formula & space group & case & theory & remark & lowest optical phonon at the zone centre (negative if imaginary) [cm⁻¹] \\
\hline
monoclinic C10H2Cl2O2S2 & No. 14 & P = 4 GPa & rVV10 & - & 13.11 \\
InGeSb & R3m & - & PBEsol & - & 62.70 \\
trigonal LaYCu2Ni2 & No. 164 & - & PET-OMat-S (machine-learned potential) & - & 74.61 \\
trigonal ordered Mg0.5Hg0.25Cd0.25Se & No. 156 & - & PBEsol & - & 20.88 \\
tetragonal EuPd2Si2 & No. 129 & - & MACE-MPA-0 (machine-learned potential) & - & 62.32 \\
CaNi3SiGe3O12 & R-3 & - & PET-OMat-S (machine-learned potential) & - & 118.3 \\
tetragonal YOs2GeP & No. 107 & - & HSE06 & - & 122.6 \\
Hg4Se2STe & I-42m & - & Stillinger-Weber (force field) & - & 59.94 \\
rhombohedral CoRh3Sb4S4 & No. 146 & - & PET-OMat-S (machine-learned potential) & - & 101.6 \\
tetragonal Mn3FePt2 & No. 123 & - & MACE-MPA-0 (machine-learned potential) & - & 73.04 \\
tetragonal Ti2FePt9 & No. 123 & - & EAM (force field) & not the ground state & 52.12 \\
tetragonal Ti2Fe & No. 139 & - & PET-OMat-S (machine-learned potential) & - & 200.3 \\
cubic Ti6Ga2Se & No. 225 & - & HSE06 & - & 118.1 \\
rhombohedral ordered Mg0.25Zn0.75Se0.25Te0.75 & No. 160 & - & PET-MAD-S 1.6+D3(BJ) (machine-learned potential) & - & 32.38 \\
hexagonal Sc3Ir2Ag3 & No. 189 & - & SevenNet-l3i5 (machine-learned potential) & - & 57.71 \\
monoclinic C2H6Zn & No. 14 & P = 2 GPa & PET-OMat-S+D3(BJ) (machine-learned potential) & - & 70.55 \\